Simulation summary

Rb2IBrF2 in #63 by DFT-PBEsol -> electron effective mass m* 0.82 m₀
Al2S2Te in #109 by hybrid DFT (HSE06) -> electron effective mass m* 0.52 m₀
Sr2CaSb2 in #36 by DFT (r2SCAN) -> electron effective mass m* 0.36 m₀
Y2Ag2TeSe3 in #8 by TASK -> electron effective mass m* 0.41 m₀